First-principles data

Q: What does DD-PBE0 on HSE06 geometries give for Be incorporated on the Al sublattice in AlN (aluminum nitride) (charge 0, spin 1/2, about C3v symmetry, nucleus: Al with 4 N at 1.87 to 1.90 Å, 1.89 Å from the atom with the most spin, mean of 3 alike)?
A: The quadrupole coupling eQVzz/h of ²⁷Al is 4.95 MHz and the net spin on the atom (in its Voronoi cell) is -0.002 electrons.

Q: What does hybrid DFT (HSE06) give for a complex of Ga incorporated on the Al sublattice and a missing O atom in theta-aluminum oxide (charge -1, spin 1/2, on the Al site with 4 O at a mean 1.77 Å and the O site with 3 Al at a mean 1.79 Å, about C1 symmetry, nucleus: Al with 3 O at 1.81 to 1.88 Å and 1 Ga at 2.42 Å, 2.99 Å from the atom with the most spin)?
A: The quadrupole coupling eQVzz/h of ²⁷Al is -8.36 MHz, the field-gradient asymmetry η is 0.42, the net spin on the atom (in its Voronoi cell) is 0.200 electrons, the net s spin on the atom (in its PAW sphere) is 0.001 electrons, the net p spin on the atom (in its PAW sphere) is 0.042 electrons and the net d spin on the atom (in its PAW sphere) is 0.022 electrons.

Q: What does hybrid DFT (HSE06) give for Al on Mg's site next to interstitial H in MgO [Fm-3m] (charge +1, spin 1/2, about Cs symmetry, nucleus: Al with 6 O at 1.89 to 1.99 Å, part of the defect, 3.5 Å from the atom with the most spin) (remark: this charge is never the stable one)?
A: The quadrupole coupling eQVzz/h of ²⁷Al is -4.09 MHz, the field-gradient asymmetry η is 0.01, the net spin on the atom (in its Voronoi cell) is 0.004 electrons, the net s spin on the atom (in its PAW sphere) is 0.001 electrons, the net p spin on the atom (in its PAW sphere) is 0.001 electrons and the net d spin on the atom (in its PAW sphere) is 0.001 electrons.

Q: What does r²SCAN on HSE06 geometries give for a complex of Al incorporated on the Si sublattice and C on the Si site in beta-silicon carbide (3C polytype, charge 0, spin 1/2, about Cs symmetry, nucleus: Al with 4 C at 1.95 to 2.19 Å, part of the defect, 2.19 Å from the atom with the most spin)?
A: The quadrupole coupling eQVzz/h of ²⁷Al is 15.4 MHz and the net spin on the atom (in its Voronoi cell) is 0.045 electrons.

Task: estimate the hybrid DFT (HSE06) result for a complex of Al incorporated on the Hf sublattice and Si incorporated on the Hf sublattice in HfO2 (hafnia) [Pca21, orthorhombic] (charge 0, spin 1/2, about C1 symmetry, nucleus: Al with 5 O at 1.86 to 1.95 Å, part of the defect, 1.95 Å from the atom with the most spin) (remark: a lower, rearranged state exists; the electron may be partly the host's own).
Answer: quadrupole coupling eQVzz/h of ²⁷Al -4.43 MHz, field-gradient asymmetry η 0.81, net spin on the atom (in its Voronoi cell) -0.010 electrons, net s spin on the atom (in its PAW sphere) -0.003 electrons, net p spin on the atom (in its PAW sphere) -0.005 electrons and net d spin on the atom (in its PAW sphere) -0.002 electrons